First-principles data

According to r²SCAN, IrIn2 (space group C2/m) (+4.5% biaxial (001) strain at constant perpendicular cell length) has a mean distance to the nearest neighbour of 2.798 Å, a shortest distance from In to its first shell of neighbours of 2.805 Å and a longest distance from In to its first shell of neighbours of 3.365 Å.
According to DD-r²SCANH, Ag2Al2Se3Te (space group C2) has a theoretical band gap of 2.6 eV.